First-principles data

## VMoB4 [Pmmm]
PBE results
mean density of states in a window of roughly ±0.4 eV centred on EF: 0.448 states/eV per atom